Simulation summary

r2SCAN+D3(BJ) run on La2Y2O4TeSe (Amm2, No. 38) finished: average ε∞ = 5.935, orientationally averaged refractive index in the long-wavelength limit = 2.436
r2SCAN+D3(BJ)-ATM run on Cs2HfCl6 (Fm-3m) finished: average ε∞ = 2.824, orientationally averaged refractive index in the long-wavelength limit = 1.681, Δn (ne − no) = 0.000
r2SCAN+D3(BJ) run on α-SrSiO3 (C2/c, No. 15), +3.6% biaxial strain in the (001) plane finished: average ε∞ = 2.591, orientationally averaged refractive index in the long-wavelength limit = 1.610; vs lab value: unstrained SrSiO3 (C2/c): refractive index = 1.599 (at 589 nm, middle principal value)
GGA-PBEsol run on FrCuO2 (Cmcm) (remark: doubtful) finished: average ε∞ = 4.243, orientationally averaged refractive index in the long-wavelength limit = 2.060